crystal & space group & case & theory & remark & result \\
\hline
MnPtGe & P6₃/mmc, No. 194 & without spin polarization & LDA & doubtful & electronic density of states near the Fermi level (within about 0.4 eV) 1.618 states/eV per atom \\
Ag2CuSn & Pm & -1.6% uniaxial strain along [010] & rev-vdW-DF2 & - & electronic density of states near the Fermi level (within about 0.4 eV) 0.260 states/eV per atom \\
TaWSe₄ & Pmmn, No. 59 & uniaxial [001] strain of +1% & LDA & doubtful & electronic density of states near the Fermi level (within about 0.4 eV) 0.464 states/eV per atom \\
Pt₅Ir₃Si₈ & Pm, No. 6 & under 4.5 GPa pressure & PBEsol & - & electronic density of states near the Fermi level (within about 0.4 eV) 0.186 states/eV per atom \\
YAl₂B₃N₆ & P6̄m2, No. 187 & - & r2SCAN & - & electronic density of states near the Fermi level (within about 0.4 eV) 0.171 states/eV per atom \\
TiWCN & Cm, No. 8 & same cell size and shape as TiNbCN & PBEsol & - & electronic density of states near the Fermi level (within about 0.4 eV) 0.416 states/eV per atom \\
alpha-AgF₂ & - & uniaxial [100] strain of -1% & rev-vdW-DF2 & - & electronic density of states near the Fermi level (within about 0.4 eV) 0.575 states/eV per atom; energy relative to the unstrained structure 0.195 meV per atom; longitudinal stress in uniaxial tension (+) or compression (−) -0.345 GPa \\
Pb3Si3C4Ge2 & P3m1 & - & PBE & - & electronic density of states near the Fermi level (within about 0.4 eV) 0.179 states/eV per atom \\